Simulation summary

crystal & space group & case & method & E_vac − E_CBM [eV] \\
\hline
ordered Pb3Sn0.5Ge0.5I8 & - & sheet & HSE06 & 3.6 \\
Al3AsSb2 & P3m1 & (11-20) surface, 8.5 Å film & HSE06 & 4.0 \\